trigonal Al2LaC2 (P-3m1, trigonal) | DFT-PBEsol | average DOS within approximately ±0.2 eV of the Fermi level 0.248 states/eV per atom | Voigt–Reuss–Hill shear modulus 116.9 GPa | modulus of elasticity (Hill average) 275.8 GPa | second-order elastic constant C11 279.7 GPa | second-order elastic constant C12 59.74 GPa | second-order elastic constant C13 82.56 GPa
CoPt2 (Cmcm), (001) surface, 3.8 Å film | DFT-PBEsol | average DOS within approximately ±0.2 eV of the Fermi level 1.617 states/eV per atom | spin polarization ratio near the Fermi energy -54.19 % | maximum local spin moment 2.126 μ_B
V4W5 (C2/m), (001) surface, 6.5 Å film | DFT-PBEsol | average DOS within approximately ±0.2 eV of the Fermi level 1.319 states/eV per atom
La2PdNiCu (P21/m), (010) surface, 6.2 Å film | DFT-HSE06 | average DOS within approximately ±0.2 eV of the Fermi level 0.482 states/eV per atom
rhombohedral Pd6Y2B(10-11) (R-3m, rhombohedral), t_film = 9.7 Å | r²SCAN+SOC (remark: doubtful) | average DOS within approximately ±0.2 eV of the Fermi level 0.318 states/eV per atom
tetragonal CoFe4Zr5 (P4/mmm, tetragonal) | DFT-HSE06 | average DOS within approximately ±0.2 eV of the Fermi level 0.513 states/eV per atom | spin polarization ratio near the Fermi energy -3.89 % | maximum local spin moment 2.426 μ_B
ZnCaBa, (110) thin film, approximately 11 Å thick, with La on the outermost Ba sites | DFT-HSE06 | average DOS within approximately ±0.2 eV of the Fermi level 0.836 states/eV per atom
FeIr2Ni (I-4m2), (100) surface, 3.6 Å film | DFT-r2SCAN | average DOS within approximately ±0.2 eV of the Fermi level 0.947 states/eV per atom | spin polarization ratio near the Fermi energy -30.50 % | maximum local spin moment 3.258 μ_B
tetragonal In4Rh5Mn(101) (P4/mmm, tetragonal), t_film = 12.4 Å | DFT-PBEsol | average DOS within approximately ±0.2 eV of the Fermi level 0.551 states/eV per atom | spin polarization ratio near the Fermi energy 12.39 % | maximum local spin moment 3.723 μ_B
ZrNiAl-type SnPdLa(10-10), t_film = 19.7 Å | r²SCAN+SOC | average DOS within approximately ±0.2 eV of the Fermi level 0.427 states/eV per atom
RhBi2 (P-1), (010) surface, 12.8 Å film | DFT-HSE06 | average DOS within approximately ±0.2 eV of the Fermi level 0.307 states/eV per atom
TaMo2S3Se3 (Cm) | HSE06+D3(BJ) | average DOS within approximately ±0.2 eV of the Fermi level 0.237 states/eV per atom